Simulation summary

r²SCAN with half a core hole gives an O atom (neighbours Ga at 1.84 Å (which has 4 O), Ga at 1.90 Å (5 O), In at 2.13 Å (5 O)) in non-crystalline In-Ga oxide of metal composition In:Ga = 1:5 (defect-free, melt-quenched sample 5, broadened by 1 eV, energy scale aligned to the experimental peak of ZnO) (remark: not checked against measurements; a learned potential made the glass) a X-ray absorption cross section at the single peak of the oxygen K edge of 1.20 Mb.